{"compound": "polar orthorhombic (Pca21) Hf0.5Zr0.5O2 with La on 6.25% of the cation sites and compensating vacancies on 1.56% of the O sites", "system": "(111) film at -3% biaxial strain, one quasi-random Hf15Zr15La2O63 cell, single domain, axis 1 the long one and 3 along the polarization as counted from fluorite", "method": "r2SCAN+rVV10", "remark": "not checked against measurements", "d33,f (clamped film, out-of-plane) [pm/V]": -8.50}
{"compound": "one H atom captured in an O vacancy in a-InGaZnO_x (In:Ga:Zn = 5:1:3)", "system": "Fermi level at the conduction band minimum, against ½O2 and ½H2", "method": "DD-PBE0", "remark": "a learned potential made the glass; not checked against measurements; some of its traps are shallow in r2SCAN, and may ionise in a larger cell", "SD of E_form over sites (charge state -1) [eV]": 0.36}